1. tetragonal HfTiCu (No. 129): MACE-MPA-0 (machine-learned potential) formation energy per atom -0.1 eV/atom
2. rhombohedral Sr4MgSe5 (No. 166): r²SCAN formation energy per atom -2.2 eV/atom